Simulation summary

Task: estimate the r²SCANh result for Cs4TlZr7Ti4Nb7O42 (P1).
Answer: theoretical smallest direct band-gap energy Eg,dir 4.64 eV, crystal density 4.31 g/cm^3 and energy relative to competing phases 66 meV/atom

Task: estimate the hybrid DFT (HSE06) result for rhombohedral GaAlGe2Si4Te2 (R-3m, no. 166).
Answer: theoretical smallest direct band-gap energy Eg,dir 1.58 eV